Computed values

PBE0-D3(BJ)//ωB97X-D3(BJ) gives the gas-phase dissociative electron attachment e⁻ + InCp3 → InCp2⁻ + Cp (remark: not checked against measurements) a thermochemical threshold at 0 K of -0.82 eV.
ωB97X-D3(BJ) gives the gas-phase proton-transfer reaction RuOF4 + HI → RuOF3I + HF a S(products) − S(reactants) at 298 K and 1 bar of 8.8 J/(mol K) and a zero-point energy correction to the reaction enthalpy of 5.3 kJ mol⁻¹.
DD-PBE0 on HSE06 geometries gives Mg on C's site next to N on C's site in C [Fd-3m] (charge +1, spin 1, about C3v symmetry, nucleus: C with 4 C at 1.48 to 1.55 Å, 1.48 Å from the atom with the most spin, mean of 3 alike) an A_iso(¹³C) of -7.11 MHz, a ¹³C anisotropic hyperfine parameter b (A∥ = a + 2b) of 1.04 MHz and a spin density integrated over the atom's Voronoi cell of 0.004 electrons.
transition-state theory with Eckart tunneling on CCSD(T)//ωB97X-D3(BJ) predicts that the gas-phase oxidative addition of NH3 to Ru(CH2CHCH2)2 to form RuH(CH2CHCH2)2(NH2) (remark: the same calculation in ωB97M-V missed its lab check on rates; may be far slower at low pressure; its basis overbinds saddles with such heavy atoms, so the barrier is probably too low) has a log₁₀ of the second-order rate constant (cm³ molecule⁻¹ s⁻¹) in the infinite-pressure limit at 100 °C of -14.3, a log₁₀ of the second-order rate constant (cm³ molecule⁻¹ s⁻¹) in the infinite-pressure limit at 200 °C of -14.2, a log₁₀ of the second-order rate constant (cm³ molecule⁻¹ s⁻¹) in the infinite-pressure limit at 300 °C of -14.1 and a log₁₀ of the second-order rate constant (cm³ molecule⁻¹ s⁻¹) in the infinite-pressure limit at 400 °C of -14.0.
HISS gives N on C's site near the interface of SiO2 on the polar faces of 4H-SiC (3.9 Å into the 4H-SiC from interface 1, the Si face, (0001), of 4H-SiC against SiO2, at a site bonded to 4 Si) (remark: one site in one model; one charge is only metastable; a charge may be bound only by the small cell; the same calculation in HSE06 missed its lab check) a trap energy ET − EV for the +1/0 transition, with EV of 4H-SiC of 3.73 eV.
DFT (r2SCAN) gives Pt_{Al} in α-Al2O3 (spin-polarized, total moment 1 μB at charge state 0 and 2 μB at charge state -1) (remark: such values missed their lab check) a FWHM at 0 K of the luminescence from electron capture by a centre of charge 0 of 0.76 eV and an emission linewidth at 0 K for hole capture by the -1 charge state of 0.65 eV.
r2SCAN+rVV10 gives the band of the symmetric Ir-O stretch of O bonded to two Ir and Ru (one mode per cell) at the reacting site after the step RuCp2 → Ru(C5H5)* + C5H5* on (2×2)-O/Ir(111), 0.25 ML in fcc hollow sites (simulation cell of 1.0 nm²) (remark: not checked against measurements; the product may have lower forms) an IR intensity per cell with the field normal to the surface of 0.1 km/mol.
LAK on r2SCAN geometries gives an O atom (bonded to 2 In and 2 Zn; 3.08 Å from the defect) at an O vacancy holding two H (charge +2; as one H on metal and a hydroxyl; the missing O was bonded to 1 In, 1 Ga and 2 Zn; nearest metals Ga at 1.9 Å, Zn at 2.0 Å, In at 2.6 Å, Ga at 3.3 Å and Zn at 3.5 Å) in non-crystalline In–Ga–Zn oxide with [In]:[Ga]:[Zn] = 1:1:4 (remark: such values missed their lab check; a learned potential made the glass; the structure isn't a minimum in HSE06; the sign means little, as η is near 1) a nuclear quadrupole coupling constant C_Q of ¹⁷O of -2.33 MHz.